{"formula": "MgZn3W4O16", "sg": "P2", "case": "holes", "xc": "HSE06 with spin–orbit coupling", "thermoelectric power (TEP) at 300 K with doping of 1e+18 per cubic centimetre [μV/K]": 687, "thermoelectric power (TEP) at 300 K with doping of 1e+19 per cubic centimetre [μV/K]": 489, "thermoelectric power (TEP) at 300 K with doping of 1e+20 per cubic centimetre [μV/K]": 296, "thermoelectric power (TEP) at 300 K with doping of 1e+21 per cubic centimetre [μV/K]": 131}
{"formula": "trigonal WMo2Te4Se2", "sg": "P3m1, no. 156", "case": "electron transport", "xc": "HSE06 with spin–orbit coupling", "thermoelectric power (TEP) at 300 K with doping of 1e+18 per cubic centimetre [μV/K]": -434, "thermoelectric power (TEP) at 300 K with doping of 1e+19 per cubic centimetre [μV/K]": -245, "thermoelectric power (TEP) at 300 K with doping of 1e+20 per cubic centimetre [μV/K]": -74}
{"formula": "AgCuIn2S4", "sg": "I-4", "case": "electrons", "xc": "HSE06 with spin–orbit coupling", "thermoelectric power (TEP) at 300 K with doping of 1e+18 per cubic centimetre [μV/K]": -256, "thermoelectric power (TEP) at 300 K with doping of 1e+19 per cubic centimetre [μV/K]": -96, "thermoelectric power (TEP) at 300 K with doping of 1e+20 per cubic centimetre [μV/K]": -27}
{"formula": "cubic hafnium pyrovanadate", "sg": "Pa-3, no. 205", "case": "electron transport", "xc": "r2SCAN with spin–orbit coupling", "thermoelectric power (TEP) at 300 K with doping of 1e+18 per cubic centimetre [μV/K]": -588, "thermoelectric power (TEP) at 300 K with doping of 1e+19 per cubic centimetre [μV/K]": -391, "thermoelectric power (TEP) at 300 K with doping of 1e+20 per cubic centimetre [μV/K]": -202, "thermoelectric power (TEP) at 300 K with doping of 1e+21 per cubic centimetre [μV/K]": -65}
{"formula": "LiErO2", "sg": "P21/c", "case": "holes", "xc": "r2SCAN with spin–orbit coupling", "thermoelectric power (TEP) at 300 K with doping of 1e+18 per cubic centimetre [μV/K]": 743, "thermoelectric power (TEP) at 300 K with doping of 1e+19 per cubic centimetre [μV/K]": 545, "thermoelectric power (TEP) at 300 K with doping of 1e+20 per cubic centimetre [μV/K]": 351, "thermoelectric power (TEP) at 300 K with doping of 1e+21 per cubic centimetre [μV/K]": 174}
{"formula": "MgCdTeSe", "sg": "I212121", "case": "electrons", "xc": "HSE06 with spin–orbit coupling", "thermoelectric power (TEP) at 300 K with doping of 1e+18 per cubic centimetre [μV/K]": -270, "thermoelectric power (TEP) at 300 K with doping of 1e+19 per cubic centimetre [μV/K]": -105, "thermoelectric power (TEP) at 300 K with doping of 1e+20 per cubic centimetre [μV/K]": -28}
{"formula": "rhombohedral Nb2Ru3Sn2", "sg": "R3m, no. 160", "case": "hole carriers", "xc": "r2SCAN with spin–orbit coupling", "remark": "The undoped crystal's own electrons and holes change the coefficient by 10 μV/K or more up to 10¹⁸ per cm³ at 300 K, up to 10¹⁹ at 600 K and up to 10²⁰ at 900 K, and the second set's often at heavier doping and lower temperature too. Those values, of which some even have their sign reversed, hang on the gap, and on giving electrons and holes the same relaxation time. HSE06 gives these bands a gap of 0.69 eV", "thermoelectric power (TEP) at 300 K with doping of 1e+18 per cubic centimetre [μV/K]": 487, "thermoelectric power (TEP) at 300 K with doping of 1e+19 per cubic centimetre [μV/K]": 353, "thermoelectric power (TEP) at 300 K with doping of 1e+20 per cubic centimetre [μV/K]": 185, "thermoelectric power (TEP) at 300 K with doping of 1e+21 per cubic centimetre [μV/K]": 55}
{"formula": "hexagonal potassium calcium carbonate fluoride", "sg": "P-6m2, no. 187", "case": "electron transport", "xc": "HSE06 with spin–orbit coupling", "thermoelectric power (TEP) at 300 K with doping of 1e+18 per cubic centimetre [μV/K]": -429, "thermoelectric power (TEP) at 300 K with doping of 1e+19 per cubic centimetre [μV/K]": -236, "thermoelectric power (TEP) at 300 K with doping of 1e+20 per cubic centimetre [μV/K]": -81}
{"formula": "orthorhombic BaPdS2", "sg": "Cmcm, no. 63", "case": "electron transport", "xc": "HSE06 with spin–orbit coupling", "thermoelectric power (TEP) at 300 K with doping of 1e+18 per cubic centimetre [μV/K]": -411, "thermoelectric power (TEP) at 300 K with doping of 1e+19 per cubic centimetre [μV/K]": -220, "thermoelectric power (TEP) at 300 K with doping of 1e+20 per cubic centimetre [μV/K]": -77, "thermoelectric power (TEP) at 300 K with doping of 1e+21 per cubic centimetre [μV/K]": -68}
{"formula": "orthorhombic Te2SO7", "sg": "Pmn2_1, no. 31", "case": "hole carriers", "xc": "HSE06 with spin–orbit coupling", "thermoelectric power (TEP) at 300 K with doping of 1e+18 per cubic centimetre [μV/K]": 598, "thermoelectric power (TEP) at 300 K with doping of 1e+19 per cubic centimetre [μV/K]": 401, "thermoelectric power (TEP) at 300 K with doping of 1e+20 per cubic centimetre [μV/K]": 216, "thermoelectric power (TEP) at 300 K with doping of 1e+21 per cubic centimetre [μV/K]": 79}
{"formula": "sodalite-type Sr4Al6O12Se", "case": "electron transport", "xc": "HSE06 with spin–orbit coupling", "thermoelectric power (TEP) at 300 K with doping of 1e+18 per cubic centimetre [μV/K]": -380, "thermoelectric power (TEP) at 300 K with doping of 1e+19 per cubic centimetre [μV/K]": -191, "thermoelectric power (TEP) at 300 K with doping of 1e+20 per cubic centimetre [μV/K]": -58}
{"formula": "akimotoite (magnesium metasilicate)", "sg": "R-3, no. 148", "case": "electron transport", "xc": "r2SCAN with spin–orbit coupling", "thermoelectric power (TEP) at 300 K with doping of 1e+18 per cubic centimetre [μV/K]": -378, "thermoelectric power (TEP) at 300 K with doping of 1e+19 per cubic centimetre [μV/K]": -189, "thermoelectric power (TEP) at 300 K with doping of 1e+20 per cubic centimetre [μV/K]": -57}